First-principles data

Q: What does HISS give for an N vacancy near the SiO2/polar-GaN interfaces (3.9 Å into the GaN from interface 1, the Ga face, (0001), of GaN against SiO2, at a site bonded to 4 Ga) (remark: one site in one model; shallow levels aren't counted)?
A: The stable charge state at the VBM of GaN is 3 e and the most stable defect charge when the Fermi energy is at the bottom of the GaN conduction band is -1 e.